Computed values

compound, case, theory, remark, lower bound on log₁₀ of the uptake rate on H-passivated SiGe relative to that on SiOCH (T = 150 °C), upper bound of the log10 uptake rate on hydrogen-terminated SiGe relative to SiOCH at 150 °C
"Si0.5Ge0.5(100)-(2×1), with one H on each dimer atom versus methylated amorphous SiO2 (a model of SiOCH), with 2.8 Si-CH3 and 1.4 OH per nm²", "initial uptake of bis(ethylcyclopentadienyl)ruthenium with no inhibitor, precursor partial pressure 10 Pa", transition-state theory on rev-vdW-DF2//r2SCAN+rVV10 (no better than guessing on published processes), "this method missed its lab check on sticking probabilities; first steps on ideal surfaces, not a film's selectivity; one patch of a glass that a learned potential made; the limits are for a further step that takes 1 s or no time; the slab may have a lower form; this approach missed its lab check on selectivity; uptake on SiOCH may be too high", -0.8, 2.2